Simulation summary

Crystal & Space group & System & Functional & Remark & Result \\
\hline
W4SeTe7 & Cm & +1.6% uniaxial strain along [001], other dimensions held & r2SCAN+rVV10 & without LO-TO splitting & top zone-centre optical mode 262 cm-1 \\
rhombohedral MgZnS2 & R3m & ε_biax = -1.5% in the (0001) plane & PET-OMat-S (machine-learned potential) & - & V/N 21 Å³ per atom \\
PdPt3S4 & Fmmm & - & TM & doubtful: the gap is so narrow that the bands may be inverted & electron effective mass 0.84 m_0 \\
tetragonal Ta2CoRu5 & I4/mmm & - & HSE06 & - & theoretical VBM–CBM gap 0.0 eV \\